[DFT-PBEsol] Ga2AlPAs2 in Imm2, no. 44, (010) surface, 4.0 Å film: VBM depth below vacuum = 5.39 eV